Computed values

compound & space group & case & theory & remark & highest zone-center phonon [cm⁻¹] \\
\hline
Ba$_2$O$_6$SnZr & Fm-3m & under 4 GPa & DFT (PBEsol) & without LO-TO splitting & 797 \\
B3N2As & P3m1 & - & DFT (PBEsol) & without LO-TO splitting & 1049 \\
Cl$_4$KRbRuS$_2$ & I-4m2 & - & r2SCAN+D3(BJ) & without LO-TO splitting & 460 \\
Pt$_3$W & Pm-3m & in the WNi$_3$ lattice & HISS & without LO-TO splitting & 305 \\
AlCr$_2$Fe & Pmmm & - & DFT (PBEsol) & doubtful; without LO-TO splitting & 437 \\
ordered CdSn$_{0.5}$Si$_{0.5}$As$_2$ & I-42m & +1.2% uniaxial deformation along [100] & DFT (r2SCAN) & without LO-TO splitting & 388 \\
D022 Ni$_3$V & - & +1.5% isotropic strain within the (001) plane & DFT (r2SCAN) & without LO-TO splitting & 266 \\
LiPtGa & P63/mmc & on the lattice of ZrPtGa & DFT (r2SCAN) & without LO-TO splitting & 319 \\